Computed values

At the r2SCAN level, the (110) surface plane of Au$_{2}$Cs$_{3}$Br (space group P4/mmm) (8.9 Å thick) shows a surface energy per unit area of 0.18 J m-2. According to HSE06, P$_\text{In}$ in zincblende indium arsenide (1 out of 16) (remark: doubtful: it includes the strain energy of another functional's geometry) has a substitutional energy of 2.77 eV. At the r2SCAN level, neutral V$_\text{As}$ (site 4 of 4) in Ga$_{5}$InP$_{2}$As$_{4}$ (space group Cm) (36-atom supercell, referenced to the pure elements) (remark: doubtful) shows a ΔE$_{f}$ of 3.58 eV. According to PET-OMAD-S (machine-learned potential), NaPb4B3N6 (space group Im-3m) has an atomic volume of 15.1 Å3/atom. According to PBEsol, Hf substituting for Nb in wolframite-type ScNbO4 (space group P2/c) (1 in 4) has a total magnetic moment per cell of 1 μ_B and a highest spin moment of any atom of 0.114 μ_B. At the PBEsol level, the (101) surface plane of Ga$_{2}$Ca$_{2}$Sr (space group P4/mbm) (7.7 Å thick) shows a mean nearest-neighbor separation of 2.871 Å, a vertical distance between the film's topmost and bottommost nuclei of 6.825 Å and a shortest nearest-neighbor distance of 2.479 Å. According to HISS, the (110) surface plane of ordered InP$_{0.25}$As$_{0.75}$ (space group Pmn2$_{1}$) (8.3 Å thick) has a theoretical E$_{gap}$ of 1.42 eV. At the r2SCAN level, the (001) surface plane of Ni$_{6}$Fe$_{5}$Ge (space group Immm) (10.5 Å thick) shows a magnetization M of 1.53 μ_B/atom. According to r2SCAN+SOC, the (11-20) surface plane of WNb$_{2}$HfN$_{4}$ (space group P-6m2) (7.4 Å thick) has an electronic density of states near the Fermi level (within about 0.2 eV) of 0.383 states/eV per atom. At the r2SCAN level, the (101) surface plane of Co$_{2}$RhSc$_{3}$ (space group P4/mmm) (8.9 Å thick) shows a theoretical E$_{gap}$ of 0.00 eV. At the PBEsol level, neutral V$_\text{Ge}$ (next to 4 Si) in SnSi$_{2}$Ge$_{3}$ (space group P6$_{3}$mc) (36-atom supercell, referenced to the pure elements) shows a ΔE$_{f}$ of 2.35 eV. According to r2SCAN, SrGa2O4 (space group Ama2) has a unit-cell edge length a of 8.590 Å, a unit-cell edge length b of 8.982 Å and a length of lattice vector c of 5.317 Å. At the r2SCAN+SOC level, neutral Zn$_\text{Ta}$ in Zn$_{2}$PdTa (space group P4/mmm) (32 atoms per supercell) shows an electronic density of states near the Fermi level (within about 0.4 eV) of 0.445 states/eV per atom. According to r2SCAN, the (100) surface plane of InPt$_{3}$ (space group I4/mmm) (8.1 Å thick) has a mean nearest-neighbor separation of 2.757 Å, a vertical distance between the film's topmost and bottommost nuclei of 6.386 Å and a shortest nearest-neighbor distance of 2.714 Å. At the optPBE-vdW level, Sn$_\text{Ti}$ in AgTi$_{2}$ (space group I4/mmm) (1 out of 18) shows a substitutional energy of -0.21 eV. According to HSE06+D3(BJ), neutral Te$_\text{Ga}$ (site 6 of 8) in ordered GaTe$_{0.125}$Se$_{0.625}$S$_{0.25}$ (space group P1) (32 atoms per supercell) has a theoretical largest eigenvalue gap in the neighborhood of the Fermi level of 0.823 eV, a theoretical electronic gap between occupied and empty levels of 0.823 eV, a total magnetic moment per cell of 1 μ_B and a highest spin moment of any atom of 0.333 μ_B.